Computed values

With harmonic transition-state theory on r2SCAN+rVV10//rev-vdW-DF2, we obtain for the reaction Mo(CH2CHCH2)* + O* → Mo* + CH2CH(CH2)O* on Mo(111) (remark: the same calculation in rev-vdW-DF2 missed its lab check on barriers; the saddle has no imaginary mode on a rigid slab; the saddle is only one stage's, and another may be higher; DFT didn't follow the whole path) a log10(kf/s⁻¹) at 200 °C, per site at unit coverages of -11.6, a log10(kf/s⁻¹) at 300 °C, per site at unit coverages of -7.5, a log10(kf/s⁻¹) at 400 °C, per site at unit coverages of -4.6 and a log10(k_rev/s⁻¹) at 300 °C, per site at unit coverages of 7.3.
Calculations on the reaction Ru(C2H5)Cp(CO)2* → Ru(CH3CH)Cp(CO)2* + H* on Ru(0001) precovered with 10.1 O per nm² (cell cross-section 1.59 nm^2) with harmonic transition-state theory on r2SCAN+rVV10//rev-vdW-DF2 (remark: the same calculation in rev-vdW-DF2 missed its lab check on clean surfaces' barriers; the barrier may be too high, as the path starts above the reactants' lowest state; may be too fast, as any rise to the separated fragments isn't counted) yield a log10(k1/s⁻¹), forward step, T = 200 °C of 1.4, a log10(k1/s⁻¹), forward step, T = 300 °C of 3.3, a log10(k1/s⁻¹), forward step, T = 400 °C of 4.6 and a log10 of the unblocked reaction probability per gas-surface encounter at 300 °C (no blocking by the layer) of -2.5.